Calculated properties

Crystal & Symmetry & System & Functional & Remark & Electronic density of states near the Fermi level (within about 0.4 eV) [states/eV per atom] \\
\hline
NbWMo2S8 & Pmm2 & neutral W_Mo (site 2 of 2), 24 atoms per supercell & rev-vdW-DF2 & - & 0.301 \\
Pt & Fm-3m & - & r2SCAN+D3(BJ) & doubtful & 1.430 \\